Computed values

Crystal & Space group & System & Functional & Remark & Result \\
\hline
CdZn4Se5 & I-4m2 & -3% biaxial strain in the (100) plane & DFT-PBEsol & - & hole mass (harmonic mean over directions) 0.221 m_e; energy relative to the unstrained cell 15.33 meV/atom; mean in-plane stress, positive in tension -3.366 GPa \\
magnesium metagermanate (MgGeO$_3$) & #12 & - & GLLB-SC & doubtful & hole mass (harmonic mean over directions) 3.573 m_e \\
rubidium hexafluoroarsenate (RbAsF$_6$) & #148 & -2.4% strain along the [0001] axis, no transverse cell relaxation & DFT-PBE & doubtful & hole mass (harmonic mean over directions) 6.121 m_e \\
CdZnW$_2$O$_8$ & #3 & -1.5% (010) biaxial strain & DFT-PBEsol & - & hole mass (harmonic mean over directions) 1.003 m_e; energy relative to the unstrained cell 3.956 meV/atom; mean in-plane stress, positive in tension -3.420 GPa \\
cubic CsSnBr3 & Pm-3m & -1% uniaxial strain along [110] & PBE+D3(BJ) & - & hole mass (harmonic mean over directions) 0.048 m_e; energy relative to the unstrained cell 0.231 meV/atom; uniaxial stress, positive in tension -0.174 GPa \\
Pt$_3$ZnO$_6$ & #65 & uniaxial strain ∥ [100]: +1.5% & DFT-PBEsol & doubtful: the gap is so narrow that the bands may be inverted & hole mass (harmonic mean over directions) 0.875 m_e \\
ordered Sn$_{0.1}$Si$_{0.4}$Ge$_{0.5}$ & #44 & - & DFT (LDA) & doubtful: the gap is so narrow that the bands may be inverted & hole mass (harmonic mean over directions) 0.160 m_e \\
Li2As3 & C2/m & - & PBE+D3(BJ) & - & hole mass (harmonic mean over directions) 0.541 m_e \\
Ba$_2$PbSn$_3$O$_9$ & #123 & - & DFT (LDA) & doubtful & hole mass (harmonic mean over directions) 1.488 m_e \\
In2ScAl2N5 & R3m & - & DFT-PBE & - & hole mass (harmonic mean over directions) 0.644 m_e \\
Hg$_2$ZnTe$_3$ & #5 & uniaxial strain ∥ [100]: +0.5% & DFT (LDA) & doubtful & hole mass (harmonic mean over directions) 0.486 m_e \\
Li2AgCl3 & Immm & - & DFT-PBEsol & - & hole mass (harmonic mean over directions) 1.332 m_e; shear modulus (Hill average) 15.57 GPa; Young's modulus (Hill average) 41.42 GPa; Poisson's ratio (Hill average) 0.330; longitudinal speed of sound in a polycrystal 4.176 km/s \\
Ca$_2$TiSnO$_6$ & #225 & at the lattice parameters of Sr$_2$TiSnO$_6$ & DFT-PBE & doubtful & hole mass (harmonic mean over directions) 1.132 m_e \\
Pb2ZrTiO6 & Pmm2 & +3.38% shear strain between [100] and [001] & DFT-PBE & doubtful & hole mass (harmonic mean over directions) 0.582 m_e \\
germanium diselenide (GeSe$_2$) & #43 & +2.25% (001) biaxial strain & DFT-r2SCAN & doubtful & hole mass (harmonic mean over directions) 3.224 m_e \\
Mo4SSe3Te4 & Pm & - & r²SCAN+rVV10 & - & hole mass (harmonic mean over directions) 1.098 m_e \\
W$_3$MoSe$_7$Te & #8 & [001]–[010] shear strain: +2.25% & rVV10 & - & hole mass (harmonic mean over directions) 0.990 m_e; energy relative to the unstrained cell 2.218 meV/atom; shear stress 1.431 GPa \\
Cd$_2$Zn$_2$S$_3$Se & #25 & - & PBE+D3 & - & hole mass (harmonic mean over directions) 0.331 m_e \\
Pb$_2$HfZrO$_6$ & #123 & - & DFT-PBE & doubtful & hole mass (harmonic mean over directions) 0.460 m_e \\
K3TaNb2O9 & Cm & +2% biaxial strain in the (001) plane & DFT-PBEsol & doubtful & hole mass (harmonic mean over directions) 1.624 m_e \\
Ba3HfSn2O9 & P4/mmm & - & DFT (LDA) & doubtful & hole mass (harmonic mean over directions) 1.401 m_e \\
PbFe2SnO6 & R3 & - & DFT-PBEsol & doubtful & hole mass (harmonic mean over directions) 1.832 m_e \\
InAl$_2$N$_3$ & #36 & (001) biaxial strain, ε$_∥$ = +2%, ε$_⊥$ = 0 & GLLB-SC & - & hole mass (harmonic mean over directions) 0.725 m_e \\
AgFeF$_4$ & #65 & - & DFT-PBEsol & doubtful & hole mass (harmonic mean over directions) 1.286 m_e \\
LaLuAl$_2$O$_6$ & #51 & -3.6% (010) biaxial strain & PBE+D3(BJ) & doubtful & hole mass (harmonic mean over directions) 1.354 m_e \\
TiSi$_2$O$_6$ & #5 & - & RPBE & - & hole mass (harmonic mean over directions) 2.886 m_e \\
ordered Ca$_{0.5}$Ba$_{0.5}$H$_2$ & #187 & - & DFT (LDA) & doubtful: the gap is so narrow that the bands may be inverted & hole mass (harmonic mean over directions) 0.253 m_e \\
MgTiO3 & Pm-3m & - & DFT-PBE & doubtful & hole mass (harmonic mean over directions) 1.438 m_e \\
Ga$_3$LuO$_6$ & #8 & - & DFT-PBEsol & doubtful & hole mass (harmonic mean over directions) 0.997 m_e \\
Ga3AlO6 & Cm & -2% uniaxial strain along [010] & DFT (LDA) & - & hole mass (harmonic mean over directions) 3.663 m_e \\
Mo2Se3Te & P3m1 & +2.4% biaxial strain in the (0001) plane & PBE+D2 & - & hole mass (harmonic mean over directions) 0.878 m_e \\
antimony(III) telluride (Sb$_2$Te$_3$) & - & two-dimensional (2D) nanosheet, in-plane uniaxial ε = +4%, ⊥ shortest lattice translation & DFT (LDA) & - & hole mass (harmonic mean over directions) 0.302 m_e; energy relative to the unstrained cell 2.496 meV/atom; uniaxial stress, positive in tension 0.493 N/m \\